Within PBEsol+SOC, tetragonal Pu3Pb [P4mm, no. 99] is found to have a density of states within about 0.4 eV of the Fermi level of 3.145 states/eV per atom, a largest spin moment on one atom of 4.806 μB and a largest orbital moment on one atom, in size of 2.141 μB.
Within rVV10, monoclinic HfTaTeSSe2 [Pm, no. 6] (+2.4% isotropic strain within the (001) plane) is found to have a density of states within about 0.4 eV of the Fermi level of 0.520 states/eV per atom, an energy relative to the unstrained cell of 11.26 meV/atom and a mean in-plane stress, positive in tension of 2.863 GPa.
Within BLYP, tetragonal Ag12In3Sn [P4/mmm, no. 123] is found to have a density of states within about 0.4 eV of the Fermi level of 0.299 states/eV per atom.
tetragonal Rb2NiF5 [P4/mmm, no. 123] (without spin polarization) was studied in OFR2, where its density of states within about 0.4 eV of the Fermi level equals 0.190 states/eV per atom.
orthorhombic FeCoNi6B4 [Amm2, no. 38] (at 12 GPa) was studied in SCAN, where its density of states within about 0.4 eV of the Fermi level equals 0.610 states/eV per atom, its spin polarisation near the Fermi level equals -27.30 % and its largest spin moment on one atom equals 2.589 μB.
monoclinic La8Y2Sb2SeS3 [C2/m, no. 12] was studied in SG4, where its density of states within about 0.4 eV of the Fermi level equals 1.066 states/eV per atom.
hexagonal Ti2Co3Si [P63/mmc, no. 194] was studied in PBEsol+SOC, where its density of states within about 0.4 eV of the Fermi level equals 1.089 states/eV per atom.
tetragonal BaCaMnCoO5 [I4/mmm, no. 139] (under uniaxial strain of +2% in the [001] direction, other dimensions fixed) was studied in r2SCAN, where its density of states within about 0.4 eV of the Fermi level equals 0.216 states/eV per atom, its spin polarisation near the Fermi level equals -59.56 %, its largest spin moment on one atom equals 3.353 μB, its energy relative to the unstrained cell equals 1.525 meV/atom and its uniaxial stress, positive in tension equals 2.694 GPa.
tetragonal Fe2TeS6 [P42/mnm, no. 136] (at 5 GPa) was studied in AM05, where its density of states within about 0.4 eV of the Fermi level equals 0.682 states/eV per atom, its spin polarisation near the Fermi level equals -15.14 % and its largest spin moment on one atom equals 1.314 μB.
monoclinic Mn6Fe3Co2Ni [Cm, no. 8] (+1.5% biaxial strain parallel to (001), zero out-of-plane strain) was studied in HSE06, where its density of states within about 0.4 eV of the Fermi level equals 0.758 states/eV per atom, its energy relative to the unstrained cell equals 9.861 meV/atom and its mean in-plane stress, positive in tension equals 10.10 GPa.
Within r2SCAN+D3(BJ), hexagonal Sc3SnP2 [P63/mmc, no. 194] is found to have a density of states within about 0.4 eV of the Fermi level of 0.256 states/eV per atom.
tetragonal Co6SnTeSe [I4mm, no. 107] (in the ferromagnetic phase) was studied in HSE06, where its density of states within about 0.4 eV of the Fermi level equals 0.185 states/eV per atom, its spin polarisation near the Fermi level equals 5.18 % and its largest spin moment on one atom equals 1.872 μB.